At the PBEsol ΔSCF on r2SCAN+rVV10 geometries level, a surface Zn atom (bonded to 3 O, and to F of the adsorbate; 2.6 Å below the adsorbate-free surface's top heavy atom) beside reacted HF (split into F (on Zn) and H (on O)) on wurtzite ZnO(10-10) face after fluorination to 11.9 F atoms per nm² (coverage 0.75 × 10¹⁴ cm⁻²) (remark: its lab check passed, but had no case like this; the surface is metastable, as it has a lower form; its calibration, in a metal, may not carry over; other products may be lower) shows a core-level Zn 2p3/2 binding energy (from the vacuum level of the adsorbate-free surface, calibrated to one measured line) of 1027.77 eV.